Simulation summary

| compound | space group | method | mean atomic volume [Å3/atom] |
|---|---|---|---|
| AlGaCuAu | Cmme | PET-OMat-S (machine-learned potential) | 16 |